DFT results

[HSE] ThTeSe (P-62m): calculated energy gap = 0.28 eV
[r²SCAN] GeTa₂V₇S₁₈ (P3̄m1, No. 164): mass density = 3.94 g/cm³, energy relative to the most stable decomposition products = 61 meV atom⁻¹, cohesive energy per atom = 4.81 eV per atom, density of states at the Fermi level = 0.35 per eV per atom
[r2SCAN+rVV10] cubic ZrSrO₃: net magnetic moment μ = 0.00 μ_B/atom
[r2SCAN+rVV10] LaI₂Cl (001) surface (Cmcm, No. 63): E_surf = 0.13 J/m^2